According to DFT-r2SCAN, the neutral cesium self-interstitial in KCsSeF₆ (P312, no. 149) (supercell size: 27 atoms, reference: pure elements) (remark: doubtful) has a formation energy of -0.52 eV.
At the r2SCAN+D3(BJ) level, a neutral chlorine monovacancy in AcKCl₄ (P4/mmm, no. 123) (supercell size: 24 atoms, reference: pure elements) shows a formation energy of 4.87 eV.
According to PBEsol+D3(BJ), a neutral carbon-on-nitrogen antisite defect in HgRb₂C₄N₄ (I4₁/amd, no. 141) (supercell size: 44 atoms, reference: pure elements) (remark: doubtful: it includes the strain energy of another functional's geometry) has a formation energy of 5.63 eV.
At the BEEF-vdW level, a neutral scandium-on-hafnium antisite defect in Zn₄HfSc₃ (P4/mmm, no. 123) (supercell size: 32 atoms, reference: pure elements) (remark: doubtful: it includes the strain energy of another functional's geometry) shows a formation energy of -0.35 eV.
At the r2SCAN+D3(BJ) level, a neutral selenium-on-tellurium antisite defect (site 1 of 2) in Te₃Se₄ (C2/m, no. 12) (35-atom host supercell, Te-rich regime) shows a formation energy of 0.10 eV.
According to DFT-r2SCAN, a neutral Al vacancy in AgCu2Al (P4mm) (32-atom cell, from the pure elements) (remark: doubtful) has a formation energy of 1.25 eV.
According to r2SCAN+rVV10+SOC, a neutral gallium monovacancy (5-fold site) in Ga₃ZnRh₄La₂ (P4̄m2, no. 115) (supercell size: 30 atoms, reference: pure elements) (remark: doubtful: it includes the strain energy of another functional's geometry) has a formation energy of 2.69 eV.
At the DFT-PBEsol level, a neutral silicon-on-ruthenium antisite defect in Co₃RuGe₃Si (R3, no. 146) (supercell size: 32 atoms, reference: pure elements) shows a formation energy of 2.25 eV.
At the DFT-r2SCAN level, the neutral zinc self-interstitial in InZnBa (C2/m, no. 12) (supercell size: 24 atoms, reference: pure elements) shows a formation energy of 0.65 eV.
According to DFT (LDA), a neutral gallium monovacancy (site 1 of 6) in Ga₆PAs₄Sb (Cm, no. 8) (supercell size: 36 atoms, reference: pure elements) has a formation energy of 2.32 eV.
At the PET-OMat-S (machine-learned potential) level, a neutral germanium-on-copper antisite defect in MnCuYGe₂ (I4̄m2, no. 119) (supercell size: 25 atoms, reference: pure elements) shows a formation energy of 1.00 eV.
According to r2SCAN+rVV10+SOC, a neutral selenium monovacancy (site 3 of 4) in SnPb₇Se₈ (P1̄, no. 2) (supercell size: 32 atoms, reference: pure elements) (remark: doubtful: it includes the strain energy of another functional's geometry) has a formation energy of 2.29 eV.
At the r2SCAN+D3(BJ) level, a neutral bromine monovacancy (next to 1 Ca and 2 Hg) in HgCa₂Br₆ (C2/m, no. 12) (supercell size: 27 atoms, reference: pure elements) shows a formation energy of 2.81 eV.
At the DFT-PBEsol level, a neutral scandium-on-iridium antisite defect (site 1 of 3) in PtIr₅Sc₆ (Cmmm, no. 65) (supercell size: 36 atoms, reference: pure elements) shows a formation energy of 2.54 eV.
At the DFT-PBEsol level, a neutral selenium monovacancy (site 4 of 4) in Pb₇SSe₄Te₂ (I4mm, no. 107) (supercell size: 28 atoms, reference: pure elements) shows a formation energy of 2.01 eV.
According to DFT-PBEsol, the neutral hydrogen interstitial in TlSr₂SbO₆ (R3̄, no. 148) (supercell size: 30 atoms, reference: pure elements) has a formation energy of -0.34 eV.
At the r2SCAN+D3(BJ) level, a neutral V vacancy (site 3 of 3) in VTe2 (P-6m2) (36-atom cell, Te-rich) (remark: doubtful: it includes the strain energy of another functional's geometry) shows a formation energy of 1.42 eV.
At the DFT-r2SCAN level, a neutral iodine-on-thallium antisite defect in TlMoOI₄ (P1, no. 1) (supercell size: 28 atoms, reference: pure elements) (remark: not the ground state; doubtful: it includes the strain energy of another functional's geometry) shows a formation energy of 2.29 eV.
According to PET-OMat-S (machine-learned potential), a neutral Mn-on-Zr antisite in Sc3Zr3MnSb2 (P-62m) (27-atom cell, from the pure elements) has a formation energy of 0.95 eV.
According to SevenNet-0 (machine-learned potential), a neutral germanium monovacancy (site 5 of 5) in SnGe₉ (Imm2, no. 44) (30-atom host supercell, Ge-rich regime) has a formation energy of 1.12 eV.
According to SevenNet-0 (machine-learned potential), a neutral zirconium-on-arsenic antisite defect in Zr₄C₂SbAs (P6̄m2, no. 187) (supercell size: 32 atoms, reference: pure elements) has a formation energy of 3.63 eV.
At the PET-OMat-S (machine-learned potential) level, a neutral indium-on-magnesium antisite defect (13-fold site) in In₂ZnMg₆ (P6̄2m, no. 189) (supercell size: 27 atoms, reference: pure elements) shows a formation energy of 0.28 eV.
According to DFT (LDA), a neutral gold monovacancy (6-fold site) in Au₅Y (F4̄3m, no. 216) (24-atom host supercell, Y-rich regime) (remark: doubtful: it includes the strain energy of another functional's geometry) has a formation energy of 0.31 eV.
At the DFT-r2SCAN level, a neutral aluminum-on-nickel antisite defect in AlCu₅Ni₂ (Pbam, no. 55) (supercell size: 32 atoms, reference: pure elements) shows a formation energy of 0.08 eV.
At the DFT-HSE06 level, a neutral manganese monovacancy (site 1 of 2) in FeMn₂Sr₃O₉ (P3m1, no. 156) (supercell size: 45 atoms, reference: pure elements) (remark: doubtful: it includes the strain energy of another functional's geometry) shows a formation energy of 8.41 eV.
At the DFT-r2SCAN level, a neutral iridium-on-tantalum antisite defect in Ga₂Ir₂Ta₂Zr (R3̄m, no. 166) (supercell size: 28 atoms, reference: pure elements) shows a formation energy of 0.09 eV.
According to PET-OMAD-S (machine-learned potential), a neutral bismuth monovacancy in Bi₂GaZr₆ (P6̄2m, no. 189) (supercell size: 27 atoms, reference: pure elements) has a formation energy of 3.30 eV.
At the DFT-HSE06 level, a neutral yttrium-on-scandium antisite defect (site 2 of 3) in In₃Sc₃YN₇ (Cm, no. 8) (supercell size: 42 atoms, reference: pure elements) (remark: doubtful: it includes the strain energy of another functional's geometry) shows a formation energy of 0.40 eV.
At the SevenNet-0 (machine-learned potential) level, a neutral Al-on-Ru antisite (8-fold site) in Ru3CuAl4 (Pmmm) (32-atom cell, from the pure elements) shows a formation energy of -0.02 eV.
According to AM05, a neutral Ti-on-Mo antisite in TiMoMn4 (F-43m) (24-atom cell, from the pure elements) (remark: doubtful: it includes the strain energy of another functional's geometry) has a formation energy of -0.65 eV.
According to r2SCAN-L, a neutral silver monovacancy in ZnAg₂Mg₅ (Pbam, no. 55) (supercell size: 32 atoms, reference: pure elements) (remark: doubtful: it includes the strain energy of another functional's geometry) has a formation energy of 0.71 eV.
According to DFT-PBEsol, a neutral gold-on-palladium antisite defect (next to 2 Au and 10 Pd) in Au₂Pd₇ (P3̄1m, no. 162) (27-atom host supercell, Au-rich regime) has a formation energy of -0.19 eV.